{"formula": "MgRh6P4", "sg": "P-6m2, No. 187", "case": "arsenic atom occupying a phosphorus lattice site (9-fold site), substituted fraction x = 1/12", "xc": "SCAN", "density of states within about 0.4 eV of the Fermi energy [states/eV per atom]": 0.414}
{"formula": "PdSi", "sg": "P213", "xc": "revPBE", "remark": "doubtful: the average over energy may be far from the value at the Fermi level itself, and can even change the other way", "density of states within about 0.4 eV of the Fermi energy [states/eV per atom]": 0.385}